First-principles data

Crystal; Functional; Remark; Valence offset (film less substrate) [eV]; Conduction offset (film less substrate) [eV]
orthorhombic LiB₃O₅(210) covered by aragonite-type LaBO₃(100); r2SCAN+rVV10 with HSE06 band edges; -; 1.00; -0.682
cubic ZnGa₂O₄(100) covered by cubic Si(100); r2SCAN+rVV10 with HSE06 band edges; -; 3.36; 0.0560
orthorhombic Ge₂ON₂(100) covered by monoclinic LuNbO₄(110); r2SCAN+rVV10 with HSE06 band edges; -; -0.487; 0.257
Pmn21 Cu2ZnSiS4(110) on I4/mmm Ca4P2O(001), fit 2; r2SCAN+rVV10 with HSE06 band edges; -; -0.803; -0.139
tetragonal CuGaS₂(101) covered by cubic ZrOS(110); r2SCAN+rVV10 with HSE06 band edges; -; -1.25; 0.0476
skutterudite IrAs₃(110) covered by cubic TiCoSb(110); r2SCAN+rVV10 with HSE06 band edges; -; -1.25; -0.576
cubic GeTe(110) covered by orthorhombic RbO(001); r2SCAN+rVV10 with HSE06 band edges; -; -0.447; 2.77
monoclinic V₂O₅(001) covered by cubic BeSe(111)B, coincidence cell 2; r2SCAN+rVV10 with HSE06 band edges; -; 2.34; 2.84
rhombohedral RbHoS₂(112̄0) covered by cubic GaP(110), coincidence cell 2; r2SCAN+rVV10 with HSE06 band edges; 4f levels left out; 0.863; -0.0797
tetragonal BaO₂(001) covered by rhombohedral AgScO₂(0001); r2SCAN+rVV10 with HSE06 band edges; -; 0.773; 0.438
cubic SrS(100) covered by orthorhombic BaZnOS(010); r2SCAN+rVV10 with HSE06 band edges; -; -0.749; -0.787
hexagonal SrCuAs(0001) covered by tetragonal GeO₂(100), coincidence cell 3; r2SCAN+rVV10 with HSE06 band edges; -; -3.80; -0.579
orthorhombic Rb₂PtS₂(011) covered by antifluorite Mg₂Si(110), coincidence cell 2; r2SCAN+rVV10 with HSE06 band edges; -; 1.70; -0.176
cubic CaO(100) covered by tetragonal XeIF₇(001); r2SCAN+rVV10 with HSE06 band edges; -; -3.12; -3.74
tetragonal Bi₂O₂Se(103) covered by cubic BeS(110); r2SCAN+rVV10 with HSE06 band edges; -; -0.407; 2.72
orthorhombic Ta₃N₅(001) covered by hexagonal TlInS₂(0001); r2SCAN+rVV10 with HSE06 band edges; -; 0.635; -0.817